According to HSE06, a complex of Y at the Hf position and Ga at the Hf position in ordered Hf0.5Zr0.5O2 [Pc] (polar orthorhombic phase, Hf and Zr in alternate (001) planes, charge -1, spin 1/2, about C1 symmetry, nucleus: O with 1 Hf at 2.05 Å, 1 Ga at 2.10 Å, 1 Zr at 2.19 Å and 1 O at 2.33 Å, 2.33 Å from the atom with the most spin) (remark: a lower, rearranged state exists) has an integrated p spin density inside the atomic PAW sphere of 0.242 electrons.
At the HSE06 level, a complex of Si at the Zn position and Cu at the Zn position in wurtzite ZnO [P63mc] (charge +2, spin 1/2, about C1 symmetry, nucleus: O with 1 Cu at 1.89 Å and 3 Zn at 1.96 to 2.01 Å, 1.89 Å from the atom with the most spin) shows an integrated p spin density inside the atomic PAW sphere of 0.081 electrons.